Within PBEsol, KBiSSe in Cm is found to have an energy per atom referenced to the R3m-ordered phase with 33% unlike pairs of 4.491 meV atom⁻¹.
Within HSE06, KBiSTe in R3m (R3m order with 50% unlike pairs) is found to have an energy per atom referenced to the R3m-ordered phase with 33% unlike pairs of 20.30 meV atom⁻¹.